Task: estimate the r2SCAN meta-GGA result for LaCu₂Sn (P6₃/mmc).
Answer: La 5d electron count per atom (filled states) 2.4, EF-referenced center of mass of the occupied La 5d partial DOS -2.03 eV, La 4f electron count per atom (filled states) 0.2, EF-referenced center of mass of the occupied La 4f partial DOS -1.69 eV, Cu 3d electron count per atom (filled states) 9.7 and EF-referenced center of mass of the occupied Cu 3d partial DOS -2.94 eV

Task: estimate the r2SCAN meta-GGA result for ZrCoCuIn (F4̄3m).
Answer: Zr 4d electron count per atom (filled states) 3.3, EF-referenced center of mass of the occupied Zr 4d partial DOS -2.48 eV, Co 3d electron count per atom (filled states) 7.8, EF-referenced center of mass of the occupied Co 3d partial DOS -2.39 eV, Cu 3d electron count per atom (filled states) 9.7 and EF-referenced center of mass of the occupied Cu 3d partial DOS -3.62 eV

Task: estimate the r2SCAN meta-GGA result for SrCaCuGa (Amm2).
Answer: Cu 3d electron count per atom (filled states) 9.8, EF-referenced center of mass of the occupied Cu 3d partial DOS -3.03 eV, Ga 4s electron count per atom (filled states) 1.6, EF-referenced center of mass of the occupied Ga 4s partial DOS -6.08 eV, Ga 4p electron count per atom (filled states) 3.4 and EF-referenced center of mass of the occupied Ga 4p partial DOS -1.57 eV

Task: estimate the r2SCAN meta-GGA result for CaNi2SiP (P4/nmm).
Answer: Ni 3d electron count per atom (filled states) 8.9, EF-referenced center of mass of the occupied Ni 3d partial DOS -2.33 eV, Si 3p electron count per atom (filled states) 3.2, EF-referenced center of mass of the occupied Si 3p partial DOS -3.86 eV, P 3p electron count per atom (filled states) 4.2 and EF-referenced center of mass of the occupied P 3p partial DOS -4.26 eV

Task: estimate the r2SCAN meta-GGA result for VRuRhAl (F4̄3m).
Answer: Al 3p electron count per atom (filled states) 2.2 and EF-referenced center of mass of the occupied Al 3p partial DOS -4.18 eV

Task: estimate the r2SCAN meta-GGA result for La₃Ni₁₃B₂ (P6/mmm).
Answer: B 2p electron count per atom (filled states) 2.7 and EF-referenced center of mass of the occupied B 2p partial DOS -4.32 eV

Task: estimate the r2SCAN meta-GGA result for Sb₃O₄F (P2₁/c).
Answer: Sb 5s electron count per atom (filled states) 1.5, occupied Sb 5s band center relative to the valence band maximum -6.01 eV, Sb 5p electron count per atom (filled states) 1.5, occupied Sb 5p band center relative to the valence band maximum -3.51 eV, O 2p electron count per atom (filled states) 5.0 and occupied O 2p band center relative to the valence band maximum -3.19 eV

Q: What does r2SCAN meta-GGA give for Y₂Au₂Sn (P4₂/mnm)?
A: The Y 4d electron count per atom (filled states) is 2.1, the EF-referenced center of mass of the occupied Y 4d partial DOS is -2.76 eV, the Au 5d electron count per atom (filled states) is 9.6, the EF-referenced center of mass of the occupied Au 5d partial DOS is -5.28 eV, the Sn 5s electron count per atom (filled states) is 1.5 and the EF-referenced center of mass of the occupied Sn 5s partial DOS is -7.48 eV.

Q: What does r2SCAN meta-GGA give for KCuCoSe₃ (P2₁/m)?
A: The K 3p electron count per atom (filled states) is 6.0, the EF-referenced center of mass of the occupied K 3p partial DOS is -14.38 eV, the Cu 3d electron count per atom (filled states) is 9.6, the EF-referenced center of mass of the occupied Cu 3d partial DOS is -2.64 eV, the Co 3d electron count per atom (filled states) is 7.7 and the EF-referenced center of mass of the occupied Co 3d partial DOS is -1.64 eV.

Q: What does r2SCAN meta-GGA give for CuAuBe₄ (F4̄3m)?
A: The Cu 3d electron count per atom (filled states) is 9.7, the EF-referenced center of mass of the occupied Cu 3d partial DOS is -3.48 eV, the Au 5d electron count per atom (filled states) is 9.4 and the EF-referenced center of mass of the occupied Au 5d partial DOS is -6.23 eV.

Task: estimate the r2SCAN meta-GGA result for Er₂Rh₃Ge (R3̄m).
Answer: Ge 4p electron count per atom (filled states) 2.8 and EF-referenced center of mass of the occupied Ge 4p partial DOS -3.95 eV

Task: estimate the r2SCAN+rVV10 result for Y2OTe2 (Ibam).
Answer: Y 4d electron count per atom (filled states) 1.6, occupied Y 4d band center relative to the valence band maximum -3.69 eV, O 2p electron count per atom (filled states) 4.9, occupied O 2p band center relative to the valence band maximum -4.76 eV, Te 5s electron count per atom (filled states) 1.7 and occupied Te 5s band center relative to the valence band maximum -10.94 eV

Task: estimate the r2SCAN+U result for NiMoO₄·H₂O (C2/c).
Answer: Ni 3d electron count per atom (filled states) 8.2, occupied Ni 3d band center relative to the valence band maximum -2.46 eV, Mo 4d electron count per atom (filled states) 3.4, occupied Mo 4d band center relative to the valence band maximum -4.06 eV, O 2p electron count per atom (filled states) 4.9 and occupied O 2p band center relative to the valence band maximum -2.96 eV

Task: estimate the r2SCAN+rVV10 result for GeNTe (Cm).
Answer: Te 5s electron count per atom (filled states) 1.8, occupied Te 5s band center relative to the valence band maximum -11.09 eV, Te 5p electron count per atom (filled states) 4.0 and occupied Te 5p band center relative to the valence band maximum -2.75 eV

Q: What does r2SCAN+U give for MgCr₃(SO₄)₃(SeO₄)₃ (P1)?
A: The O 2p electron count per atom (filled states) is 4.9 and the occupied O 2p band center relative to the valence band maximum is -3.22 eV.

Q: What does r2SCAN meta-GGA give for SmAgPb (P6₃mc)?
A: The Sm 5d electron count per atom (filled states) is 2.1, the EF-referenced center of mass of the occupied Sm 5d partial DOS is -2.34 eV, the Ag 4d electron count per atom (filled states) is 9.7, the EF-referenced center of mass of the occupied Ag 4d partial DOS is -5.39 eV, the Pb 6s electron count per atom (filled states) is 1.5 and the EF-referenced center of mass of the occupied Pb 6s partial DOS is -9.28 eV.